Compound; Space group; Case; Method; Remark; Result
InC; Fm-3m; -; PBEsol; -; "density of electronic states g(E) within roughly 0.2 eV on either side of the Fermi level 0.509 states/eV per atom; Fermi-surface average of vF 7.918 10⁵ m/s; polycrystalline shear modulus in the Voigt-Reuss-Hill approximation 63.81 GPa; E_Hill 166.4 GPa; elastic stiffness constant C11 243.8 GPa; elastic stiffness constant C12 90.54 GPa"
LiIr; P-6m2; +6.75% shear strain between [0001] and [11-20]; revTPSS; -; "density of electronic states g(E) within roughly 0.2 eV on either side of the Fermi level 0.635 states/eV per atom; strain energy 5.024 meV atom⁻¹; shear stress 1.757 GPa"
NiPdS2; Pmm2, #25; -; RPBE; doubtful; density of electronic states g(E) within roughly 0.2 eV on either side of the Fermi level 0.232 states/eV per atom
TiGe; Fm-3m, #225; -; RPBE; -; "density of electronic states g(E) within roughly 0.2 eV on either side of the Fermi level 0.328 states/eV per atom; Fermi-surface average of vF 3.463 10⁵ m/s"